DFT results

With r²SCAN+rVV10 with HSE06 band edges, we obtain for NbGa3(001)/BaTe3(001) (remark: this method failed a lab check: a barrier's change between two metals on one substrate) an electron injection barrier of 0.307 eV and a hole injection barrier of 1.08 eV.
Calculations on AlAs(110) on a NaBr(100) substrate with r²SCAN+rVV10 yield an interface separation energy of 0.222 J/m², a shortest distance across the interface of 2.62 Å and an interfacial dipole of 0.863 eV.
With r²SCAN+rVV10, we obtain for hexagonal GaN(11-20) on a MgTiO3(01-12) substrate an interface separation energy of 2.61 J/m², a shortest distance across the interface of 1.89 Å and an interfacial dipole of 0.701 eV.
Calculations on Ba4Sb2O(001) on a BaO(100) substrate with r²SCAN+rVV10 yield an interface separation energy of 0.492 J/m², a shortest distance across the interface of 2.56 Å and an interfacial dipole of 1.94 eV.